DFT results

With r2SCAN+D3(BJ), we obtain for RbH₂I [Pmmn, No. 59] (remark: doubtful) a unit-cell edge length c of 7.903 Å. Calculations on Li₂CdSiSe₄ [I4̄, No. 82] (-0.8% uniaxial strain parallel to [100]) with HSE yield a unit-cell edge length c of 11.15 Å, a calculated density of 4.021 g/cm³, an average nearest-neighbor distance of 2.398 Å, a shortest Si–neighbor distance in the first coordination shell of 2.278 Å, a largest Si–ligand distance in the first coordination shell of 2.279 Å and an average strain perpendicular to the loading direction of 0.272 %.